{"compound": "La2NiPt3Si4", "space_group": "P-4m2", "method": "PBEsol + spin-orbit coupling", "a-axis resistivity at room temperature [μΩ·cm]": 40, "c-axis resistivity at room temperature [μΩ·cm]": 160}
{"compound": "TiSn2O6", "space_group": "P42/mnm", "method": "DFT-r2SCAN", "vibrational free energy at 50 K [meV per atom]": 71, "vibrational free energy at 100 K [meV per atom]": 70, "vibrational free energy at 200 K [meV per atom]": 63, "vibrational free energy at 298 K [meV per atom]": 49, "vibrational free energy at 600 K [meV per atom]": -29, "vibrational free energy at 1000 K [meV per atom]": -188}
{"compound": "TlI", "space_group": "Cmcm", "method": "r2SCAN+rVV10", "remark": "without LO-TO splitting", "highest-frequency Γ mode without LO–TO splitting [cm-1]": 73}
{"compound": "Zr5CuIn3", "space_group": "P-62m", "method": "DFT-r2SCAN", "remark": "has imaginary modes; without LO-TO splitting", "highest-frequency Γ mode without LO–TO splitting [cm-1]": 203}
{"compound": "RuSbO₄", "space_group": "P2₁/c", "method": "DFT-r2SCAN", "Ru phonon band center [cm-1]": 256, "Sb phonon band center [cm-1]": 233, "O phonon band center [cm-1]": 476}
{"compound": "rock-salt BaS", "space_group": "Fm-3m", "system": "holes", "method": "r2SCAN + spin-orbit coupling", "Seebeck coefficient (1e+18 cm⁻³ doping, 900 K) [μV K⁻¹]": 843, "Seebeck coefficient (1e+19 cm⁻³ doping, 900 K) [μV K⁻¹]": 645, "Seebeck coefficient (1e+20 cm⁻³ doping, 900 K) [μV K⁻¹]": 448, "Seebeck coefficient (1e+21 cm⁻³ doping, 900 K) [μV K⁻¹]": 258}
{"compound": "RhGe4", "space_group": "P3121", "method": "DFT-r2SCAN", "highest phonon energy ħω_max [meV]": 31}
{"compound": "NbOCl₃", "space_group": "P4̄2₁m", "method": "r2SCAN+rVV10 and r2SCAN", "wavenumber of the most intense infrared band [cm-1]": 649, "intensity of the strongest infrared line [km/mol]": 3003, "total IR intensity [km/mol]": 3995, "highest polar longitudinal optical phonon frequency [cm-1]": 869}